DFT results

LAK on r²SCAN geometries gives an In atom (bonded to 5 O at 2.10 to 2.18 Å) (the 2nd highest in coupling of 3 such) in amorphous InGaZnO_x (In/Ga/Zn molar ratio 10/1/1) (quenched sample no. 2, free of defects) (remark: such values missed their lab check, which had only other elements; a learned potential made the glass) a ¹¹⁵In quadrupole coupling C_Q (eQV_zz/h) of 174 MHz.